First-principles data

HSE06 gives WZ indium(III) phosphide a magnetic moment of 0.00 μB per atom.
r2SCAN predicts that tetragonal Cs2CdSnTe4 (I-4) has a density of 4.71 g/cm^3, a ΔE vs. competing phases of 28 meV atom⁻¹ and a crystal binding energy relative to isolated atoms of 2.64 eV/atom.
r2SCAN gives trigonal GaAlN2 (P3m1) an aa component of the lattice thermal conductivity tensor at room temperature (BTE with r2SCAN force constants) of 212.93 W/mK, a κ_lat,b (300 K, BTE, r2SCAN) of 212.93 W/mK, a lattice contribution to the c-axis thermal conductivity at room temperature from Boltzmann transport theory at the r2SCAN level of 132.81 W/mK, a r2SCAN BTE mean free path Λ50 at 50% thermal conductivity accumulation at room temperature of 527.8 nm, a directionally averaged lattice thermal conductivity κl at room temperature for a monoisotopic composition (Peierls–Boltzmann equation, r2SCAN) of 199.67 W/mK and a four-phonon (4ph) share of scattering among the phonons responsible for heat transport at room temperature from the Peierls–Boltzmann equation in r2SCAN of 3.0 %.
r2SCAN predicts that orthorhombic BaLu2Te4 (Pnma) has a density of 6.85 g/cm^3, a ΔE vs. competing phases of -34 meV atom⁻¹ and a crystal binding energy relative to isolated atoms of 4.58 eV/atom.
a learned potential, harmonic, on a structure that the potential relaxed and DFT didn't gives monoclinic AlSi3C3N (Pm) a lowest zone-center optical phonon frequency (MLIP, imaginary shown as negative) of 256 1/cm, a MLIP highest zone-center phonon frequency without the non-analytical correction of 868 1/cm, a lowest cell-doubling zone-boundary phonon frequency (MLIP, imaginary modes shown as negative) of 175 1/cm, a frequency of the most unstable phonon mode with a machine-learned interatomic potential (negative, or 0 if all modes are stable) of 0 1/cm, a maximum phonon frequency (machine-learning potential) of 1018 1/cm and a mean phonon frequency ⟨ω⟩ (MLIP) of 587 1/cm.
HSE06 predicts that cubic AgCo4GaSe8 (F-43m) has an a-axis lattice thermal conductivity at room temperature (BTE, HSE06) of 8.71 W/mK, a lattice contribution to the thermal conductivity along b at room temperature (Boltzmann transport, HSE06 hybrid functional) of 8.71 W/mK, a c-axis κl at room temperature obtained by solving the BTE at the HSE06 level of 8.71 W/mK, a MFP below which phonons contribute 50% of κ_lat at room temperature (HSE06, BTE) of 147.4 nm, a κL,avg (300 K, isotopically pure, BTE, HSE06) of 8.86 W/mK and a relative contribution of four-phonon processes to the scattering of heat-carrying modes at room temperature, from the Boltzmann transport equation with HSE06 of 4.3 %.
r2SCAN+rVV10, Reuss's bound at 300 K gives monoclinic Mg2ZnS3 (Cc) a vdW-corrected r2SCAN Reuss bound on the bulk modulus at room temperature of 65.2 GPa.
In the lab, Mg2SiO4 (Fd-3m) shows a bulk modulus of 184 GPa (spinel, 300 K). r2SCAN gives spinel dimagnesium silicate a B0 of 192 GPa.
Boltzmann equation in r2SCAN+rVV10 predicts that KInTe2 (I4/mcm) has an off-diagonal share of the lattice thermal conductivity at room temperature from r2SCAN Boltzmann transport of 3.00 %, a highest-to-lowest directional ratio of lattice thermal conductivity κl at room temperature obtained by solving the BTE with r2SCAN force constants of 2.83, a minimum principal component of κph(300 K) from the BTE at the r²SCAN level of 1.10 W/mK, a mean ratio of phonon line width to phonon frequency at room temperature (DFT-BTE, r2SCAN) of 2.40 % and an average κL at room temperature (BTE, r2SCAN) of 1.77 W/mK.
r2SCAN, from the optical spectrum gives hexagonal ScZrN (P-6m2) an ωp,intra of 2.16 eV.
r2SCAN predicts that an orthorhombic Ti4InC2(0 2 5) slab (Cmcm) has a work function φ of 3.67 eV.
r2SCAN+rVV10 predicts that monoclinic BaPd2In2 (P2_1/m) has a V/N of 24.4 Å³/atom.